Computed values

formula	space group	system	functional	remark	result
monoclinic ZrO₂	-	N_O–C_O pair	r²SCAN	a level of C_O–N_O may be missing	(5+/3+) transition level above the valence band 1.61 eV; (3+/2+) triple donor level above the valence band 2.21 eV; (2+/+) double donor level above the valence band 2.48 eV; (+/3-) transition level above the valence band 2.91 eV
Cu2CdSiS4	Pmn21	(120) surface, ending in CuS over CdS and S	r²SCAN	-	vertical relaxation of surface copper (negative towards the centre of the slab) -0.56 Å; vertical relaxation of surface sulfur (negative towards the centre of the slab) 0.03 Å
cubic perovskite SrGeO₃	-	(100)-oriented surface, top layer GeO₂, then SrO, from the bulk band edges	r²SCAN	-	ionization energy 6.66 eV
Y₅Ge₀.₇₅Sn₂.₂₅	P6₃/mcm	random solid solution	r²SCAN	-	volume per atom 27.8 Å^3/atom
WO(SO4)2	P21/c	-	r²SCAN+rVV10	-	layer thickness d (between outermost atomic centres) 6.62 Å; interlayer distance in the bulk crystal 6.14 Å; shortest interlayer contact 2.81 Å
Ga₇ScN₈	Cm	(021)-oriented surface, top layer ScGa₃N₄, then Ga₄N₄, from the bulk band edges	HSE	-	electron affinity χ 2.17 eV
Mg₂TeSe	I4̄2d	V_Te defect	r²SCAN+rVV10 with HSE06 band edges	further charges may be stable	number of unpaired electrons per defect of charge +2 0.00; number of unpaired electrons per defect of charge 0 0.00; number of unpaired electrons per defect of charge -1 1
RbZn₄B₃O₉	P2/c	N_O defect, site 4g at 0.27 0.3 0.04, in the growth that favours it most	r²SCAN with HSE06 band edges	-	ΔH_f (E_F = E_VBM + E_g/2) 2.29 eV
Bi₁.₅Au₀.₅Se₃	R3̄m	random solid solution	r²SCAN+rVV10	Its Au was calculated without spin, though such an ion may have a moment. In our three tests the state with spin was the lower, so these values may be a wrong state's	formation energy from the elements -0.27 eV per atom
ScYN₂	R3̄m	(101̄4)-oriented surface, top layer ScYN2, then ScYN2	r²SCAN	-	tensile surface stress τ averaged over in-plane directions 2.9 N/m
InAl3As4	P-43m	Al vacancy, in the growth that favours it most	r²SCAN with HSE06 band edges	-	ΔE_f(q = -3) with the Fermi energy at the VBM 6.02 eV
MgLi₂Si	P4̄3m	B_Si defect	HSE	-	(0/-) acceptor level above the valence band 0.00 eV; (0/-) acceptor level below the conduction band 0.49 eV
rock-salt TiC	Fm-3m	dilute Te solute	r²SCAN	it replaces C; with a chemical potential of -0.93 eV for the replaced atom	impurity solution energy relative to its pure element 4.89 eV
SrGeTeO₆	P312	Sb_Te defect, in the growth that favours it most	r²SCAN with HSE06 band edges	further charges may be stable	ΔH_f (E_F = E_VBM + E_g/2) 0.98 eV
Ti₂Lu₂O₇	C2/m	(110)-oriented surface, top layer O, then O and Lu	r²SCAN	-	surface energy per unit area 1.24 J m-2
anhydrite (CaSO4)	Cmcm	(001) surface, ending in O over CaSO2, from the bulk band edges	HSE	-	electron affinity χ 0.52 eV
Hf₂ON₂	I4/mmm	Al_Hf defect	DD-RSH-CAM	further charges may be stable	(0/-) acceptor level above the valence band 0.69 eV; (0/-) acceptor level below the conduction band 3.17 eV
CdMgTe₂	Pmn2₁	(010)-oriented surface, top layer MgTe, then MgTe, from the bulk band edges	HSE	-	ionization energy 6.07 eV
IrMnSi	Pnma	(100)-oriented surface, top layer Mn, then Ir	r²SCAN	-	sphere-integrated magnetic moment of the topmost manganese atoms 4.04 μ_B
ZnPdF6	R-3, No. 148	substitutional terbium impurity at the palladium site, in the growth regime where the defect forms most readily	r²SCAN with HSE06 band edges	further charges may be stable	ΔH_f (E_F = E_VBM + E_g/2) 2.24 eV
bixbyite In₂O₃	-	Crᵢ defect	r²SCAN with HSE06 band edges	further charges may be stable	number of unpaired electrons per defect of charge +4 2; number of unpaired electrons per defect of charge +3 3
TaAlCa₂O₆	P2₁/c	(010)-oriented surface, top layer 2 O, then Ca, from the bulk band edges	HSE	-	electron affinity χ 2.04 eV
BeSe	P3̄m1	-	r²SCAN+rVV10	-	E_exf 15.7 meV/Å^2; exfoliation energy 45 meV/atom; monolayer ionization potential 6.05 eV; monolayer electron affinity χ 2.48 eV
cubic Mn₇SrO₁₂	-	(100)-oriented surface, top layer 3 O (out of 4 O), then 4 Mn	r²SCAN	-	E_vac − E_F 5.07 eV
CdCuAgSiSe₄	I4̄	(103)-oriented surface, top layer Se, then Si, from the bulk band edges	HSE	-	ionization energy 5.84 eV
Ni8GeSi7	P-1	dilute P solute	r²SCAN	it replaces Ge	solution energy at the solubility limit 0.01 eV; ΔV -2.8 Å³ per solute atom
HfBi₂CaO₆	R3	Tb_Ca defect, in the growth that favours it most	r²SCAN with HSE06 band edges	-	ΔH_f (E_F = E_VBM + E_g/2) 0.07 eV
PmPr₂Cs₃S₆	C2/m	Pr_Cs defect, site 2a at 0 0 0	r²SCAN+rVV10 with HSE06 band edges	further charges may be stable; 4f levels left out	(2+/+) double donor level above the valence band 2.45 eV; (2+/+) double donor level below the conduction band 0.55 eV
Cd₂Mg₂TeSe₃	C2	Al_Mg defect	r²SCAN+rVV10 with HSE06 band edges	-	(+/0) donor level above the valence band 2.35 eV; (+/0) donor level below the conduction band 0.04 eV
SnPtSc	P6̄2c	(112̄2)-oriented surface, top layer half a layer of Pt, then Pt and Sn	r²SCAN	-	E_vac − E_F 4.44 eV
cinnabar (HgS)	P3221	interstitial H	r²SCAN+rVV10 with HSE06 band edges	-	(+/-) transition level above the valence band 1.92 eV; (+/-) transition level below the conduction band 0.29 eV
4H-SiC	-	Cd_C defect, site 2b at 1/3 2/3 0.44	HSE	further charges may be stable	(4+/3+) transition level above the valence band 0.48 eV; (4+/3+) transition level below the conduction band 2.67 eV; (2+/+) double donor level above the valence band 1.43 eV; (2+/+) double donor level below the conduction band 1.71 eV; (+/0) donor level above the valence band 1.86 eV; (+/0) donor level below the conduction band 1.28 eV